DFT results

Formula, System, Theory, Remark, Result
an isolated pair of neutral F and Ne atoms, "lowest electronic state found, relative to the separate atoms", scalar-relativistic CCSD(T), not checked against measurements, interaction energy at a separation of 0.07 Å 11654.0 eV; interaction energy at a separation of 0.1 Å 6914.5 eV; interaction energy at a separation of 0.125 Å 4847.7 eV; interaction energy at a separation of 0.15 Å 3570.1 eV; interaction energy at a separation of 0.2 Å 2156.6 eV; interaction energy at a separation of 0.25 Å 1413.5 eV
isolated neutral F–Cs diatomic system, "lowest electronic state found, relative to the separated-atom limit", scalar-relativistic LDA, not checked against measurements, interaction energy at a separation of 0.5 Å 950.8 eV; interaction energy at a separation of 0.6 Å 546.3 eV; interaction energy at a separation of 0.7 Å 335.7 eV; interaction energy at a separation of 0.8 Å 207.9 eV; interaction energy at a separation of 0.9 Å 125.4 eV; interaction energy at a separation of 1 Å 74.39 eV
an isolated pair of neutral Ti and Te atoms, "lowest electronic state found, relative to the separate atoms", scalar-relativistic r2SCAN, not checked against measurements; r2SCAN's free Ti atom has a configuration that isn't the lowest in CCSD(T), interaction energy at a separation of 1 Å 173.6 eV; interaction energy at a separation of 1.1 Å 116.8 eV; interaction energy at a separation of 1.2 Å 76.94 eV; interaction energy at a separation of 1.3 Å 51.07 eV; interaction energy at a separation of 1.4 Å 33.89 eV; interaction energy at a separation of 1.5 Å 22.30 eV
isolated neutral Rb–Tl diatomic system, "lowest electronic state found, relative to the separated-atom limit", scalar-relativistic ωB97M-V, not checked against measurements, interaction energy at a separation of 0.8 Å 687.8 eV; interaction energy at a separation of 0.9 Å 425.8 eV; interaction energy at a separation of 1 Å 269.6 eV